At the PBE level, Mo6SbSe8 in R-3, no. 148 (on the lattice of Mo6SbS8) shows a density of states within about 0.4 eV of the Fermi level of 0.354 states/eV per atom.

At the HSE06 level, rock-salt CrN in Fm-3m (remark: not the ground state) shows a magnetic moment of 1.50 μB per atom.

At the GFN1-xTB (tight binding) level, GeSi2N4 in Pm, no. 6 (-0.75% biaxial strain in the (100) plane) shows a volume of 11.7 Å³ per atom.

According to GFN1-xTB (tight binding), InAl5PAs5 in Cm (remark: without LO-TO splitting) has a highest zone-center phonon of 411 cm⁻¹.

According to r2SCAN, MoW2O9 in P4/mmm, no. 123 has a theoretical band gap of 0.16 eV.

According to PBEsol, In5Al2N7 in C2 has a lattice constant a of 10.76 Å, a lattice constant b of 4.801 Å, a lattice constant c of 7.576 Å, a density of 6.218 g/cm³, a mean distance to the nearest neighbour of 2.008 Å and a β of the conventional cell of 97.78 °.

According to PET-MAD-S 1.6 (machine-learned potential), orthorhombic TiCaO3 in Pnma, no. 62 (-0.5% uniaxial strain along [001]) has an energy relative to the unstrained cell of 0.194 meV/atom and a uniaxial stress, positive in tension of -1.163 GPa.

At the PBE level, 4H-Ge shows an energy relative to the P43212 structure of -128.0 meV/atom.

According to PBEsol, CoPt2CrO4 in C2/m, no. 12 (-0.75% biaxial strain in the (001) plane) (remark: doubtful) has a magnetic moment of 0.37 μB per atom.

According to PBEsol, K2NiF4-type SnSr2O4 in I4/mmm, no. 139 (+0.8% biaxial strain in the (110) plane) has an electron effective mass of 0.35 electron masses.

According to PBEsol, HfSi2O6 in C222, no. 21 (at 3 GPa) has an electron effective mass of 0.56 electron masses.

According to LDA, Hf2S in P63/mmc, no. 194 (at 4 GPa) (remark: doubtful: the average over energy may be far from the value at the Fermi level itself, and can even change the other way) has a density of states within about 0.2 eV of the Fermi level of 0.413 states/eV per atom.

According to PBE, CoNiSi4 in R-3m has a lattice constant a of 3.802 Å, a lattice constant c of 37.40 Å, a density of 4.893 g/cm³, a mean distance to the nearest neighbour of 2.301 Å, a shortest distance from Si to its first shell of neighbours of 2.266 Å and a longest distance from Si to its first shell of neighbours of 2.695 Å.

At the PBE level, IrRu3 in Pmm2, no. 25 (+1.5% biaxial strain in the (001) plane) (remark: doubtful) shows a mean Fermi velocity of 5.160 10⁵ m/s.

According to PET-OMAD-S (machine-learned potential), LaAu in Cmcm (remark: doubtful: it relaxed to a cell whose proportions differ from the given one's by over 8%) has a volume of 26.6 Å³ per atom.

According to r2SCAN, wurtzite AlN in P63mc (-3% uniaxial strain along [11-20]) (remark: doubtful: it includes the strain energy of another functional's geometry) has an energy relative to the unstrained cell of 5.700 meV/atom.

According to LAK, L10 PdMn in P4/mmm, no. 123 (+5.4% shear strain between [100] and [001]) has a largest spin moment on one atom of 4.114 μB. Experimentally, unstrained PdMn (CuAuI type, P4/mmm) has an ordered moment of 4.4 μB (for Mn, 298 K, neutron diffraction).

At the MACE-MPA-0 (machine-learned potential) level, Pd4GeSi in P-6, no. 174 (-1.5% biaxial strain in the (0001) plane) shows a volume of 14.8 Å³ per atom.

According to r2SCAN+rVV10, AlGa2In2P5 in R3m, no. 160 (-3.6% biaxial strain in the (0001) plane) has a hole mass (harmonic mean over directions) of 0.311 m_e.

According to r2SCAN, MoWSe6 in P4/mmm, no. 123 has a theoretical band gap of 0.00 eV.

At the LDA level, Al2Ti5C3 MAX phase (+1% biaxial strain in the (0001) plane) shows a theoretical band gap of 0.00 eV.

At the PBEsol level, TaVSe5 in I4mm shows a formation energy of -0.17 eV per atom.

At the PBEsol level, Ni4Pt3CoSi8 in Cm, no. 8 (-0.5% uniaxial strain along [001]) shows a longest distance from Pt to its first shell of neighbours of 2.866 Å and a mean transverse strain of 0.160 %.

At the r2SCAN+D3(BJ) level, H2TeO4 in P212121, no. 19 (-0.75% biaxial strain in the (001) plane) shows a longest distance from H to its first shell of neighbours of 1.006 Å and a strain normal to the (001) plane of 0.760 %.